r2SCAN+rVV10 predicts that the band of the Si-O stretch of OH bonded to Hf and Si (mixed with the torsion of OH bonded to Si; 2 modes per cell) at the reacting site before the step Hf-O-H* + SiH3(NiPr2) → Hf-O-SiH3* + HNiPr2 (earlier: HfCl4 binds at O-H and loses Cl as HCl, then H2O replaces the grafted group's Cl with OH, releasing HCl (three times)) on (101) surface of α-cristobalite SiO2 with 4.9 Q³ silanols/nm² (1.6 nm² cell) (remark: such values missed their lab check in r2SCAN+rVV10) has an ω_harm (intensity-weighted mean) of 843 cm^-1 and a harmonic frequency of the deuterated isotopologue (D replacing H) of 720 cm^-1.